Calculated properties

SnPt2Se6 [P-31m], sheet, 1 layer by HSE06+D3 -> ionization potential 6.33 eV
Ag2SO3 [P2_1/c, monoclinic], (001) slab, 4.7 Å film by GGA-PBEsol -> ionization potential 5.89 eV
CuPdLa2O6, (11-20) slab, about 8 Å thick by HSE (remark: doubtful) -> ionization potential 6.20 eV
NiY2F8 [C2/m, monoclinic], (110) slab, 11.0 Å film by GGA-PBEsol -> ionization potential 5.13 eV